compound	system	functional	result
intermediate species in the vapor-phase ligand exchange of RuF5 with SiH2I2 producing RuF4I and SiH2FI	quartet, with both the old and the new bonds	ωB97X-D3(BJ)	Si–F distance (bond formed in the reaction) 1.64 Å; MBO(Si–F) for the bond formed during the reaction 0.91
gas-phase proton-transfer reaction SiF4 + CH3CH(CH3)OH → SiF3OCH(CH3)2 + HF	-	ωB97X-D3(BJ)	d(Si-F) for the reacting bond of reactant 1 1.57 Å; Mayer's bond order for the reacting silicon-fluorine bond in the first-listed reactant 1.20; Si partial charge in the first reactant (Hirshfeld scheme) 0.69 e; reacting H-O bond distance in reactant 2 0.96 Å; Mayer bond order of the second reactant's reacting hydrogen–oxygen bond 0.98
TS(MoOF4 + Si2Cl6 → MoO(SiCl3)F3 + SiCl3F, gas-phase silylation)	S = 0 pathway	ωB97X-D3(BJ)	Si···F separation in the nascent bond 1.69 Å; forming-bond Si-F Mayer BO 0.76
reactant complex (RC) for the ligand-exchange reaction RuOF4 + SiH2Cl2 → RuOClF3 + SiH2ClF in the gas phase	in the singlet electronic state	ωB97X-D3(BJ)	Si–F distance (bond formed in the reaction) 3.07 Å; MBO(Si–F) for the bond formed during the reaction 0.02
gas-phase insertion reaction of SiHCl with SiF4 giving SiHClFSiF3	-	ωB97X-D3(BJ)	d(Si-F) for the reacting bond of reactant 1 1.57 Å; Mayer's bond order for the reacting silicon-fluorine bond in the first-listed reactant 1.20; Si partial charge in the first reactant (Hirshfeld scheme) 0.69 e